CoNbO2F2 (space group C2/c) by r²SCAN => magnetization M 0.3 μB/atom
MnNi2Zn (space group Pmmm), shear strain of +1.5% between the [010] and [100] directions by GGA-PBE => magnetization M 1.1 μB/atom
SrCr2Sn3 (space group P2_12_12) by GGA-PBE => magnetization M 0.0 μB/atom
InVTe2Se2 (space group P-6m2) by PBE+D3(BJ) => magnetization M 0.2 μB/atom